First-principles data

According to LDA, wurtzite GaN containing 16.7 at.% scandium relative to total cations ((0001) film, in-plane biaxial strain 0%, a single quasi-random Ga₄₀Sc₈N₄₈ configuration) (remark: not checked against measurements) has a longitudinal sound speed along c at open circuit of 7.54 km/s.
According to ωB97M-V//r2SCAN+rVV10, the reaction O-H* + SiH3(nBu) → O-SiH2(nBu)* + H2 (SiH3(nBu) = butylsilane) on methyl-functionalized amorphous SiO₂ (model of SiOCH) with 2.8 Si-CH₃/nm² and 1.4 OH/nm² (in-plane cell area 1.45 nm²) (remark: not checked against measurements; one patch of a glass that a learned potential made; the slab may have a lower form) has a reaction energy (from the separated reactants to the adsorbed products) of -1.44 eV, a reaction energy (from the separated reactants to the separated products) of -1.38 eV and a desorption energy of the gaseous product of 0.06 eV.
According to HISS + one-dimensional multiphonon theory with HSE06 coupling, a ruthenium-on-aluminum substitution in alpha-Al₂O₃ (spin magnetic moments of 1 and 2 μB in charge states -2 and -3, respectively, metastable in charge state -2) (remark: one charge is never the lowest (negative U); the carrier changes its orbital on the way; other routes probably dominate; such values missed their lab check badly, and real capture can be far faster) has a direct multiphonon capture cross-section at 300 K (electron capture at charge -2) of 2.3e-23 cm².
At the RPBE//r2SCAN+rVV10 level, the reaction Ni* + N2H4(g) → Ni(N2H4)* at a top Ni atom (originally bonded to 5 Cl) on NiCl₂(101̄4) surface (1.44 nm² slab cell) (remark: not checked against measurements) shows a reaction energy of the ligand's uptake of -0.74 eV.
At the r2SCAN+rVV10 level, a shorted ZrO₂-based FeCAP (Pca21 phase, (111) orientation) with Cu(111) electrodes (sharp-interface monodomain model, 6 cation planes, fcc Cu strained to the film's in-plane cell, cubic fluorite reference for P) (remark: this method missed its lab check; the electrode is strained by up to 5.3%; includes any change in the interface's bonding) shows a change in the electron barrier on polarization switching (pointing away from the electrode minus toward it) of 0.14 eV, a change in the electron barrier on polarization switching (pointing away from the electrode minus toward it, scaled to a thick film) of 0.15 eV and an effective screening length of 0.021 Å.
At the LAK on r2SCAN geometries level, an O atom (bonded to 2 In, 1 Ga and 1 Zn at 1.89 to 2.40 Å) in reduced-density amorphous InGaZnO₄ (ρ = 4.75 g cm⁻³) (sample 1, generated by quenching, no defect introduced) (remark: such values missed their lab check; a learned potential made the glass) shows a quadrupole coupling C_Q of ¹⁷O of -2.76 MHz.
According to r2SCAN with HSE06 band edges, interstitial W in Pb2ZrTiO6 in R3m (remark: a lower state may be missing; such peaks were too low in GaN) has an emission peak if radiative (hole capture at charge +4) of 0.89 eV.
At the scalar-relativistic r2SCAN level, a free pair of neutral vanadium and lutetium atoms (lowest electronic state found, interaction energy divided by the bare nuclear Coulomb repulsion) (remark: not checked against measurements; r2SCAN's free V atom has a configuration that isn't the lowest in CCSD(T)) shows a screening function (1 Å apart) of 0.00519, a screening function (1.1 Å apart) of 0.00350, a screening function (1.2 Å apart) of 0.00236, a screening function (1.3 Å apart) of 0.00156, a screening function (1.4 Å apart) of 0.000997 and a screening function (1.5 Å apart) of 0.000616.
At the PBEsol + a wind-force scattering model level, the jump of one host Zr atom into a neighboring Zr vacancy in Zr4Al3 in P6/mmm (3.4 Å jump with fractional vector 0.33, 0.67, 0.24, from the 2e Zr site to the 2d Zr site) (remark: the same calculation in r2SCAN missed its lab check; the calculated sign isn't robust; its sign is often wrong in transition metals) shows an electron-wind coefficient K, the wind's effective charge times the resistivity (negative if pushed along the electron flow) (current along the jump) of 63 μΩ cm.
According to r2SCAN, an O atom (bonded to 1 Ga and 2 Zn; 3.57 Å from the defect) at interstitial H (charge -1; as a hydroxyl; nearest metals Zn at 2.4 Å, Zn at 2.6 Å, Zn at 2.6 Å, Ga at 2.7 Å and In at 2.7 Å) in a-InGaZnO (In:Ga:Zn = 1:1:4) (remark: not checked against measurements; a learned potential made the glass; the structure isn't a minimum in HSE06; it may ionize in a larger cell; metals trap two of the electrons, and in HSE06 such forms are almost never as stable as charge +1; without the cell's charged background, about 0.2 eV higher per unit of positive charge; with the core hole its sign may differ) has an initial-state O 1s binding-energy shift (relative to its element's mean in the defect-free film) of -0.19 eV and an initial-state O 1s binding-energy shift (relative to the same atom without the defect) of 0.28 eV.
According to r2SCAN, an O atom (neighbours Ga at 1.91 Å (which has 4 O), In at 2.14 Å (5 O), In at 2.14 Å (5 O), Zn at 2.43 Å (4 O); 2.69 Å from the defect) at an O vacancy holding one H (charge -1; as H on metal; the missing O was bonded to 1 In and 2 Ga; nearest metals Ga at 1.5 Å, Ga at 1.7 Å, In at 2.7 Å, Zn at 3.1 Å and In at 3.5 Å) in a-InGaZnO (In:Ga:Zn = 1:3:2) (remark: not checked against measurements; a learned potential made the glass; metals trap two of the electrons, and in HSE06 such forms are almost never as stable as charge +1; without the cell's charged background, about 0.2 eV higher per unit of positive charge; with the core hole its sign may differ) has an initial-state O 1s binding-energy shift (relative to its element's mean in the defect-free film) of -0.38 eV and an initial-state O 1s binding-energy shift (relative to the same atom without the defect) of -0.85 eV.
According to r2SCAN, hexagonal Ni₃Sn has a lattice constant a of 5.245 Å and a lattice constant c of 4.207 Å. In the lab, it shows a = 5.29, c = 4.24 Å (DO19).
At the RPBE//r2SCAN+rVV10 level, the reaction NH3(g) → N(surface) + 3/2 H2(g) on bare Al(111) following nitrogen adsorption, 4.8 × 10¹⁴ cm⁻² N added (0.83 nm² slab cell) (remark: r2SCAN+rVV10 missed its lab check; a rebuilt layer, which a real surface needn't reach) shows a mean reaction energy (from zero up to this coverage) of -0.17 eV.
According to r2SCAN ΔSCF, Ag on Zn's site next to a vacancy of O in wurtzite ZnO in P63mc (charge -1, atom: Zn with 3 O at 2.00 to 2.02 Å and 1 Ag at 2.55 Å, 1.8 Å from the defect) (remark: such values missed their lab check, which had only other elements) has a core-level Zn 2p binding-energy shift (relative to the perfect crystal) of -0.19 eV, an initial-state part of the Zn 2p shift (relative to the perfect crystal) of 0.37 eV and a final-state (screening) part of the Zn 2p shift (relative to the perfect crystal) of -0.56 eV.
According to ωB97M-V//ωB97X-D3(BJ), the gas-phase dissociation AlHF2⁻ → AlHF + F⁻ (remark: not checked against measurements) has a dissociation energy at 0 K of 3.85 eV.
At the RPBE//rev-vdW-DF2 level, atomic N adsorbed on W(110) (remark: the same calculation in rev-vdW-DF2 missed its lab check) shows a formation energy (against NH3(g) and H2(g)) of -0.72 eV.
At the r2SCAN level, an antimony–carbon defect pair (Sb_Si–C_Si) in diamond cubic Si in Fd3̄m, No. 227 (charge 0, C3v symmetry, atom: the defect's C, with 3 Si as neighbours) shows a single-atom (Einstein) wavenumber (stiffest axis, with all other atoms held) of 628 cm-1, a single-atom (Einstein) wavenumber (middle axis, with all other atoms held) of 617 cm-1 and a single-atom (Einstein) wavenumber (softest axis, with all other atoms held) of 275 cm-1.
According to ωB97M-V/SMD//B3LYP-D4, aqueous Si–N bond hydrolysis in the silicon nitride model cluster Si(OH)₃-NH₂ with assistance from H₂PO₄⁻ (3 added explicit waters, c(etchant) = 1 mol/L, associative path instead of the lowest path located) (remark: this method missed its lab check; ωB97M-V's Si-N barriers are far below those from measured etch rates) has a Gibbs energy barrier at 25 °C (largest rise from the reactants or any minimum reached first) of 62.9 kJ/mol.
According to HSE06, an O vacancy near the interface of m-HfO₂(001) on a-SiO₂ (distance from interface 2 into m-HfO₂: 3.5 Å, site bonded to 3 hafnium atoms) (remark: one site in one model; this method missed its lab check) has an isotropic Hf-177 hyperfine coupling of the atom with the most spin (charge state +1) of 162.9 MHz.
At the r2SCAN+rVV10 level, tetragonal (P42/nmc) ZrO₂ co-doped with 6.25 at.% Y and 6.25 at.% Ta (cation basis) (-2% biaxial strain relative to the polar phase's (001) plane, lowest-energy orientation for this phase, one Zr₂₈Y₂Ta₂O₆₄ SQS cell) shows a volume per cation site of 33.48 Å³ and a mean in-plane stress (positive if tensile) of -3.2 GPa.
According to RPBE//rev-vdW-DF2, CO adsorbed on Si-terminated tetragonal WSi₂(112) (slab cell with a surface area of 1.24 nm²) (remark: not checked against measurements) has a mean adsorption energy per adsorbate (negative if bound) (0.8 per nm²) of -0.40 eV.
At the rev-vdW-DF2 level, Mo(NH₂)(HF)F₃ on β-Mo₂N(001) with both Mo and N atoms in the terminating layer shows a N-H bond length within the adsorbate of 1.03 Å.
According to HSE06 on r2SCAN+rVV10 geometries, layered hexagonal (held flat) Al0.67Sc0.33N with La on 16.7% of the cation sites (clamped to the wurtzite phase's (0001) plane at +3% biaxial strain, one quasi-random Al24Sc16La8N48 cell) (remark: not checked against measurements) has an energy relative to the wurtzite film of 145.2 meV per formula unit.
At the HSE06 level, a nitrogen–aluminum defect pair (N_O–Al_Hf) in baddeleyite-type HfO₂ (charge +3, spin 1/2, on the O site with 3 Hf at a mean 2.08 Å, about C1 symmetry, nucleus: Al with 4 O at 1.81 to 1.89 Å and 1 N at 1.92 Å, part of the defect, 1.92 Å from the atom with the most spin) (remark: the isotropic part lacks core polarization) shows a principal ²⁷Al hyperfine value (smallest in size) of 12.6 MHz, a principal ²⁷Al hyperfine value (middle in size) of 13.2 MHz and a principal ²⁷Al hyperfine value (largest in size) of 24.9 MHz.